Calculated properties

At the r2SCAN + spin-orbit coupling level, C7NBrF4 (Pna21) shows a spin-splitting energy ΔE (VB) of 10 meV, a k-linear spin-splitting coefficient of the valence band of 0.09 eV Å and a spin-splitting energy ΔE (CB) of 0.00 meV. At the r2SCAN + spin-orbit coupling level, Y2OSe2 (Ibam, #72) shows a spin-splitting energy ΔE (VB) of 0.00 meV, a k-linear spin-splitting coefficient of the valence band of 0.00 eV Å, a spin-splitting energy ΔE (CB) of 0.00 meV and a k-linear conduction-band spin-splitting coefficient of 0.00 eV Å. According to r2SCAN + spin-orbit coupling, Ba3GeSe4 (Pmn21) has a spin-splitting energy ΔE (VB) of 0.00 meV, a spin-splitting energy ΔE (CB) of 0.00 meV and a k-linear conduction-band spin-splitting coefficient of 0.13 eV Å. According to r2SCAN + spin-orbit coupling, Cs4KH3F2 (Immm, #71) has a spin-splitting energy ΔE (VB) of 0.00 meV, a k-linear spin-splitting coefficient of the valence band of 0.00 eV Å, a spin-splitting energy ΔE (CB) of 0.00 meV and a k-linear conduction-band spin-splitting coefficient of 0.00 eV Å. At the r2SCAN + spin-orbit coupling level, BeAsBr (Cmcm, #63) shows a spin-splitting energy ΔE (VB) of 0.00 meV, a k-linear spin-splitting coefficient of the valence band of 0.00 eV Å, a spin-splitting energy ΔE (CB) of 0.00 meV and a k-linear conduction-band spin-splitting coefficient of 0.00 eV Å. According to r2SCAN + spin-orbit coupling, In6PoO12 (R-3, #148) has a spin-splitting energy ΔE (VB) of 0.00 meV, a k-linear spin-splitting coefficient of the valence band of 0.00 eV Å, a spin-splitting energy ΔE (CB) of 0.00 meV and a k-linear conduction-band spin-splitting coefficient of 0.00 eV Å. According to r2SCAN + spin-orbit coupling, ordered MgTe0.75Se0.25 (R3m, #160) has a spin-splitting energy ΔE (VB) of 0.00 meV and a spin-splitting energy ΔE (CB) of 0.00 meV. At the r2SCAN + spin-orbit coupling level, the lithium silver protactinium sulfide Li2AgPaS4 (P2/m, #10) shows a spin-splitting energy ΔE (VB) of 0.00 meV, a k-linear spin-splitting coefficient of the valence band of 0.00 eV Å, a spin-splitting energy ΔE (CB) of 0.00 meV and a k-linear conduction-band spin-splitting coefficient of 0.00 eV Å. At the r2SCAN + spin-orbit coupling level, the thallium strontium iodide Tl2Sr3I8 (C2/m, #12) shows a spin-splitting energy ΔE (VB) of 0.00 meV, a k-linear spin-splitting coefficient of the valence band of 0.00 eV Å, a spin-splitting energy ΔE (CB) of 0.00 meV and a k-linear conduction-band spin-splitting coefficient of 0.00 eV Å. At the r2SCAN + spin-orbit coupling level, Cs2ReO3Cl3 (Pnma, #62) shows a spin-splitting energy ΔE (VB) of 0.00 meV, a k-linear spin-splitting coefficient of the valence band of 0.00 eV Å, a spin-splitting energy ΔE (CB) of 0.00 meV and a k-linear conduction-band spin-splitting coefficient of 0.00 eV Å. According to r2SCAN + spin-orbit coupling, Cs2KSn2F7 (C2/m) has a spin-splitting energy ΔE (VB) of 0.00 meV, a k-linear spin-splitting coefficient of the valence band of 0.00 eV Å, a spin-splitting energy ΔE (CB) of 0.00 meV and a k-linear conduction-band spin-splitting coefficient of 0.00 eV Å. At the r2SCAN + spin-orbit coupling level, the rubidium yttrium scandium oxide Rb3Y2ScO6 (C2/m, #12) shows a spin-splitting energy ΔE (VB) of 0.00 meV, a k-linear spin-splitting coefficient of the valence band of 0.00 eV Å, a spin-splitting energy ΔE (CB) of 0.00 meV and a k-linear conduction-band spin-splitting coefficient of 0.00 eV Å.